First-principles data

Q: What does r2SCAN give for the (001) IrIn2O6 surface (space group No. 58) (13.1 Å thick)?
A: The mean distance to the nearest neighbour is 1.960 Å, the distance between the film's outermost nuclei is 11.54 Å and the shortest distance between two atoms is 1.870 Å.

Q: What does r2SCAN give for the (10-10) Sc4IrCu2Al surface (space group No. 166) (5.3 Å thick)?
A: The mean distance to the nearest neighbour is 2.636 Å, the distance between the film's outermost nuclei is 4.403 Å and the shortest distance between two atoms is 2.519 Å.

Task: estimate the PBEsol result for a (010) film of Nb3WMo2 (about 8 Å thick ({100} on the underlying tetragonal axes), with Cu for the outermost Mo).
Answer: mean distance to the nearest neighbour 2.636 Å, height between the outermost atoms 6.159 Å and distance from a replaced site to the nearest atom of the rest of the film 2.584 Å

Task: estimate the r2SCAN result for the (110) Rb4Hg2O surface (space group No. 12) (12.4 Å thick).
Answer: mean distance to the nearest neighbour 2.729 Å, distance between the film's outermost nuclei 10.98 Å and shortest distance between two atoms 2.581 Å

Q: What does PBEsol give for a thin film exposing the (110) face of SrMnZrN3 (thickness t ≈ 9 Å (ordered-cell indices), Ba substitution at the outermost Sr sites)?
A: The mean distance to the nearest neighbour is 2.007 Å, the height between the outermost atoms is 9.182 Å and the distance from a replaced site to the nearest atom of the rest of the film is 2.558 Å.

Task: estimate the HSE06 result for the (10-10) Ga2AlSb3 surface (space group No. 186) (11.2 Å thick).
Answer: mean distance to the nearest neighbour 2.630 Å, distance between the film's outermost nuclei 9.344 Å and shortest distance between two atoms 2.567 Å

Q: What does HSE06 give for the (100) LaZnPO surface (space group No. 129) (12.0 Å thick)?
A: The mean distance to the nearest neighbour is 2.355 Å, the distance between the film's outermost nuclei is 10.13 Å and the shortest distance between two atoms is 2.237 Å.

Task: estimate the PBEsol result for the (010) Ca2CdSb2 surface (space group No. 62) (4.6 Å thick).
Answer: mean distance to the nearest neighbour 2.942 Å, distance between the film's outermost nuclei 3.254 Å and shortest distance between two atoms 2.902 Å

Task: estimate the r2SCAN result for the (0001) surface of TaRh3 (space group R-3m) (11.0 Å film).
Answer: mean distance to the nearest neighbour 2.627 Å, distance between the film's outermost nuclei 8.822 Å and shortest distance between two atoms 2.595 Å

Q: What does r2SCAN give for the (11-20) surface of HgZn2Te3 (space group P3m1) (4.4 Å film)?
A: The mean distance to the nearest neighbour is 2.607 Å, the distance between the film's outermost nuclei is 3.019 Å and the shortest distance between two atoms is 2.568 Å.

Task: estimate the HSE06 result for the (11-20) KLuO2 surface (space group No. 166) (8.4 Å thick).
Answer: mean distance to the nearest neighbour 2.297 Å, distance between the film's outermost nuclei 7.337 Å and shortest distance between two atoms 2.092 Å

Task: estimate the r2SCAN result for the (311) α-Po surface (8.0 Å thick).
Answer: mean distance to the nearest neighbour 3.069 Å, distance between the film's outermost nuclei 6.579 Å and shortest distance between two atoms 2.978 Å

Q: What does r2SCAN give for the (110) HfNbMnCo surface (space group No. 216) (4.3 Å thick)?
A: The mean distance to the nearest neighbour is 2.491 Å, the distance between the film's outermost nuclei is 2.616 Å and the shortest distance between two atoms is 2.415 Å.

Task: estimate the HSE06 result for the (101) Sr3Al2O6 surface (space group No. 139) (3.7 Å thick).
Answer: mean distance to the nearest neighbour 1.987 Å, distance between the film's outermost nuclei 3.239 Å and shortest distance between two atoms 1.759 Å

Task: estimate the r2SCAN result for the (100) KAg3Te2 surface (space group No. 12) (15.7 Å thick).
Answer: mean distance to the nearest neighbour 2.913 Å, distance between the film's outermost nuclei 14.57 Å and shortest distance between two atoms 2.671 Å

Q: What does r2SCAN give for the (100) surface of MgPd8 (space group I4/mmm) (8.2 Å film)?
A: The mean distance to the nearest neighbour is 2.698 Å, the distance between the film's outermost nuclei is 6.821 Å and the shortest distance between two atoms is 2.681 Å.

Q: What does r2SCAN give for the (100) GaAl4N2P3 surface (space group No. 119) (7.2 Å thick)?
A: The mean distance to the nearest neighbour is 2.051 Å, the distance between the film's outermost nuclei is 6.081 Å and the shortest distance between two atoms is 1.861 Å.

Q: What does r2SCAN give for the (11-20) surface of TaNi2P2 (space group P-3m1) (14.6 Å film)?
A: The mean distance to the nearest neighbour is 2.236 Å, the distance between the film's outermost nuclei is 13.09 Å and the shortest distance between two atoms is 2.147 Å.

Q: What does PBEsol give for the (100) Ti4MnBi2 surface (space group No. 140) (10.4 Å thick)?
A: The mean distance to the nearest neighbour is 2.556 Å, the distance between the film's outermost nuclei is 8.812 Å and the shortest distance between two atoms is 2.361 Å.

Task: estimate the PBEsol result for the (100) V4Pd surface (space group No. 69) (10.7 Å thick).
Answer: mean distance to the nearest neighbour 2.456 Å, distance between the film's outermost nuclei 9.650 Å and shortest distance between two atoms 2.345 Å

Q: What does r2SCAN give for the (100) YAg2GaAl surface (space group No. 129) (6.2 Å thick)?
A: The mean distance to the nearest neighbour is 2.666 Å, the distance between the film's outermost nuclei is 4.258 Å and the shortest distance between two atoms is 2.522 Å.

Q: What does r2SCAN give for the (001) Ta2NbMo8 surface (space group No. 12) (6.8 Å thick)?
A: The mean distance to the nearest neighbour is 2.596 Å, the distance between the film's outermost nuclei is 5.847 Å and the shortest distance between two atoms is 2.485 Å.

Q: What does r²SCAN+rVV10 give for a 2D slab of MoVPt2Se8 (space group No. 3) (1 ML) (remark: doubtful)?
A: The mean distance to the nearest neighbour is 2.457 Å, the height between the outermost atoms is 3.340 Å, the lattice constant a is 6.185 Å and the lattice constant b is 6.896 Å.

Task: estimate the HSE06 result for the (110) LiTlSe2 surface (space group No. 122) (6.3 Å thick).
Answer: mean distance to the nearest neighbour 2.531 Å, distance between the film's outermost nuclei 4.496 Å and shortest distance between two atoms 2.483 Å

Q: What does r2SCAN give for the (001) Sc6Ru5Co surface (space group No. 71) (6.7 Å thick)?
A: The mean distance to the nearest neighbour is 2.708 Å, the distance between the film's outermost nuclei is 4.450 Å and the shortest distance between two atoms is 2.666 Å.

Task: estimate the PBEsol result for the (110) surface of Mn4FePtNi4 (space group P4/m) (4.7 Å film).
Answer: mean distance to the nearest neighbour 2.417 Å, distance between the film's outermost nuclei 3.719 Å and shortest distance between two atoms 2.318 Å

Q: What does r2SCAN give for the (100) Cu2InSi surface (space group No. 11) (7.9 Å thick)?
A: The mean distance to the nearest neighbour is 2.472 Å, the distance between the film's outermost nuclei is 6.393 Å and the shortest distance between two atoms is 2.364 Å.

Q: What does r2SCAN give for the (110) Ba4PoI4 surface (space group No. 12) (9.2 Å thick)?
A: The mean distance to the nearest neighbour is 3.396 Å, the distance between the film's outermost nuclei is 9.083 Å and the shortest distance between two atoms is 3.321 Å.

Q: What does HSE06 give for the (100) NaBeP surface (space group No. 129) (9.4 Å thick)?
A: The mean distance to the nearest neighbour is 2.395 Å, the distance between the film's outermost nuclei is 7.874 Å and the shortest distance between two atoms is 2.120 Å.

Q: What does r2SCAN give for the (11-20) Na2Nb2Se3S surface (space group No. 156) (5.2 Å thick)?
A: The mean distance to the nearest neighbour is 2.579 Å, the distance between the film's outermost nuclei is 4.174 Å and the shortest distance between two atoms is 2.370 Å.

Q: What does r2SCAN give for the (100) surface of TiMoN (space group P4/nmm) (7.6 Å film)?
A: The mean distance to the nearest neighbour is 2.032 Å, the distance between the film's outermost nuclei is 6.069 Å and the shortest distance between two atoms is 1.922 Å.

Task: estimate the r2SCAN result for the (10-10) surface of YRh4Ga2Al (space group R-3m) (5.0 Å film).
Answer: mean distance to the nearest neighbour 2.506 Å, distance between the film's outermost nuclei 4.480 Å and shortest distance between two atoms 2.399 Å